Simulation summary

Calculations on Sb$_2$S$_2$Se in R$\bar{3}$m with r²SCAN+D3(BJ) yield a lowest Γ-point phonon frequency excluding acoustic modes (imaginary reported as negative) of 54.07 cm^-1.

With PET-MAD-S 1.6 (machine-learned potential), we obtain for YOsGe$_3$ (yttrium osmium germanide) in I4mm a lowest Γ-point phonon frequency excluding acoustic modes (imaginary reported as negative) of 81.61 cm^-1.